formula, symmetry, system, method, remark, computed electronic band gap [eV]
(101) Mg5Ag4Cu surface, "P4/mmm, No. 123", 12.6 Å film, DFT-HSE06, -, 0.00
(10-10) Y6PdBi2 surface, "P-62m, No. 189", 21.7 Å film, HSE12s, -, 0.00
IrCo, "R-3m, No. 166", -, HSE12, -, 0.00
SrAu3, R-3m, "(11-20) surface, 9.3 Å film", DFT (LDA), -, 0.00
IrPTe, "Pmn2_1, No. 31", -, DFT-r2SCAN, -, 0.49
CsBrF6, R-3m, "(11-20) surface, 11.5 Å film", DFT-HSE06, -, 4.85
(010) ScInZnSe3 surface, "P2_1/m, No. 11", 7.8 Å film, DFT-HSE06, -, 2.00
Sr2Bi2O2Se3, C2/m, "(010) surface, 6.1 Å film", DFT-r2SCAN, -, 0.00
Ga2Al3AsSb4, Cm, "(010) surface, 8.6 Å film", DFT-HSE06, -, 1.38
(110) Fe5Pt4Pd surface, "P2/m, No. 10", 9.2 Å film, DFT-HSE06, -, 0.00
GaTeSiAs, "P3m1, No. 156", "two-dimensional structure, 2 layers", GAM, doubtful, 0.89
BaRu2As2, -, "thin (101)-oriented layer, about 8 Å thick (on the ordered crystal's own axes), with P for the outermost As", BLYP, -, 0.00